Simulation summary

With DFT-PBEsol, we obtain for a neutral Pt vacancy in PtBi2 (I4/mmm) (27-atom cell, Bi-rich) (remark: doubtful) a defect formation energy of -0.06 eV. Calculations on a neutral Si vacancy (site 3 of 3) in Ge3Si3N8 (Pm) (28-atom cell, from the pure elements) with revPBE+D3(BJ) (remark: doubtful: it includes the strain energy of another functional's geometry) yield a defect formation energy of 11.20 eV. Calculations on a neutral Al vacancy (V_Al) (site 2 of 4) in InAlP2 (R3m) (48 atoms per supercell, pure elements as reference) with r2SCAN+D3(BJ)-ATM (remark: doubtful: it includes the strain energy of another functional's geometry) yield a defect formation energy of 5.37 eV. With DFT-PBEsol, we obtain for a neutral Sb vacancy (next to 1 Al and 3 Ga) in GaAlSb2 (R3m) (28-atom cell, from the pure elements) (remark: doubtful) a defect formation energy of 2.94 eV. Calculations on a neutral Mo vacancy in WTiMo2Te8 (Cm) (24-atom cell, from the pure elements) with rVV10 yield a defect formation energy of 2.50 eV. With DFT-PBEsol, we obtain for a neutral Al-on-Ga antisite in GaAl2P2As (Imm2) (30-atom cell, from the pure elements) a defect formation energy of -0.30 eV. With DFT-PBE, we obtain for a neutral O interstitial in MnRhP4 (P2/m) (24-atom cell, from the pure elements) (remark: doubtful: it includes the strain energy of another functional's geometry) a defect formation energy of 2.02 eV. Calculations on a neutral Mo antisite on the Fe site (Mo_Fe) in MoFe3 (P63/mmc) (24-atom supercell, Mo-rich conditions) with DFT (r2SCAN) (remark: doubtful: it includes the strain energy of another functional's geometry) yield a defect formation energy of 1.87 eV. With DFT-PBE, we obtain for a neutral Na vacancy (V_Na) (11-fold site) in Na6S5O (P31m) (36 atoms per supercell, pure elements as reference) (remark: doubtful: it includes the strain energy of another functional's geometry) a defect formation energy of 1.99 eV. With DFT (r2SCAN), we obtain for a neutral Cd vacancy (V_Cd) in chalcopyrite cadmium tin arsenide (32 atoms per supercell, pure elements as reference) a defect formation energy of 2.54 eV. Calculations on a neutral As antisite on the Ga site (As_Ga) (4-fold site) in GaAlNAs (P3m1) (32 atoms per supercell, pure elements as reference) with DFT-PBE yield a defect formation energy of 1.18 eV. With r2SCAN+D4, we obtain for a neutral Zn vacancy (V_Zn) in MgZnO2 (R-3m) (in-plane biaxial strain of -1.5%, (0001) orientation (pseudocubic {111}), 28-atom simulation cell, elemental phases as reference) (remark: doubtful: it includes the strain energy of another functional's geometry) a defect formation energy of 5.64 eV. With DFT (r2SCAN), we obtain for neutral B at an interstitial site (B_i) in titanium (Ti) (Fm-3m) (27 atoms per supercell, pure elements as reference) a defect formation energy of -0.76 eV. Calculations on a neutral Nb-on-Ta antisite in K2TaNbO6 (P4/mmm) (40-atom cell, from the pure elements) with SevenNet-l3i5+D3(BJ) (machine-learned potential) yield a defect formation energy of 1.22 eV. Calculations on a neutral W vacancy (site 2 of 3) in W3MoO12 (P4) (32-atom cell, from the pure elements) with DFT-PBEsol (remark: doubtful: it includes the strain energy of another functional's geometry) yield a defect formation energy of 18.47 eV. Calculations on a neutral Fe vacancy (V_Fe) in L12 Pt3Fe (32-atom supercell, Fe-rich conditions) with SevenNet-0 (machine-learned potential) yield a defect formation energy of 1.24 eV.